DFT results

At the HSE level, Ba<sub>2</sub>AlTaO<sub>6</sub> (barium aluminum tantalate) (Fm-3m) shows a calculated energy band gap of 5.24 eV.